Calculated properties

Calculations on monoclinic ZrO2, space group P21/c, doped with calcium (3.12% of cation sites) and containing 1.56% compensating oxygen vacancies (in-plane cell vectors of the polar phase's (001) plane scaled by -1% biaxial strain, own orientation of lowest energy, one special quasi-random Zr31CaO63 cell) with r²SCAN+rVV10 yield an average Born effective charge of Ca of 2.57 e, an average Born effective charge of Zr of 5.28 e and an average Born effective charge of O of -2.64 e.
Calculations on monoclinic HfO2, space group P21/c, doped with calcium (6.25% of cation sites) and containing 3.12% compensating oxygen vacancies (in-plane cell vectors of the polar phase's (001) plane scaled by +2% biaxial strain, own orientation of lowest energy, one special quasi-random Hf30Ca2O62 cell) with r²SCAN+rVV10 yield an average Born effective charge of Ca of 2.52 e, an average Born effective charge of Hf of 5.07 e and an average Born effective charge of O of -2.53 e.
Calculations on monoclinic (P21/c) Hf0.5Zr0.5O2 with Ca on 3.12% of the cation sites and compensating vacancies on 1.56% of the O sites (clamped to the polar phase's (001) plane at 0% biaxial strain, in its own lowest orientation, one quasi-random Zr16Hf15CaO63 cell) with r²SCAN+rVV10 yield an average Born effective charge of Ca of 2.54 e, an average Born effective charge of Hf of 5.15 e, an average Born effective charge of Zr of 5.23 e and an average Born effective charge of O of -2.59 e.
Calculations on monoclinic HfO2, space group P21/c, doped with calcium (3.12% of cation sites) and containing 1.56% compensating oxygen vacancies (in-plane cell vectors of the polar phase's (001) plane scaled by +3% biaxial strain, own orientation of lowest energy, one special quasi-random Hf31CaO63 cell) with r²SCAN+rVV10 yield an average Born effective charge of Ca of 2.53 e, an average Born effective charge of Hf of 5.10 e and an average Born effective charge of O of -2.55 e.